| compound | symmetry | system | method | remark | density of states within about 0.2 eV of the Fermi level [states/eV per atom] | spin polarisation near the Fermi level [%] | largest spin moment on one atom [μB] |
|---|---|---|---|---|---|---|---|
| Pt₃Rh₃IrFe₂ | Cm, No. 8 | (010) in-plane biaxial strain of +1% | r2SCAN | not the ground state | 1.052 | -2.02 | 3.319 |